1. CaLa2Ag6 (P6/mmm), Zr substituting for La, 1 in 6: r²SCAN+SOC mean density of states in a window of roughly ±0.4 eV centred on E_F 0.672 states/eV per atom
2. SrO2 (Cmcm), La substituting for Sr, 1 in 12: r²SCAN+D3(BJ) net μ_spin per cell 1 Bohr magnetons, largest local magnetic moment (spin contribution) 0.492 Bohr magnetons
3. VHf2Se2S4 (C2/m, monoclinic): r²SCAN+rVV10 total magnetic moment per atom 0.12 μB per atom
4. Co3Si4 (C2/m, monoclinic): DFT (r2SCAN) mean Si–neighbor distance (5 nearest neighbors) 2.338 Å
5. PbSnSSe (P21/m), (010) surface, 8.4 Å film: DFT-PBEsol EA 3.57 eV
6. BaIrGe (P2_13, cubic), Cs-on-Ba substitution (CsBa), on 1 of 8 sublattice sites: optPBE-vdW mean density of states in a window of roughly ±0.4 eV centred on E_F 0.625 states/eV per atom
7. fergusonite SmNbO4: MACE-MPA-0 (machine-learned potential) atomic volume 13.4 Å³ per atom
8. Sr2MgNiIn6 (P-3m1, trigonal): DFT (r2SCAN) atomic volume 26.4 Å³ per atom